Calculated properties

ordered Zr0.5Ti0.5N [R-3m, No. 166]; DFT (r2SCAN); formation enthalpy -1.89 eV/atom
Fe5Ir3 [Cmmm, No. 65]; DFT (r2SCAN); formation enthalpy -0.17 eV/atom
LiLa2FeO6 [R-3, No. 148]; DFT (r2SCAN); formation enthalpy -2.79 eV/atom
U2Ru3P [R-3m, No. 166]; DFT (r2SCAN); formation enthalpy -0.63 eV/atom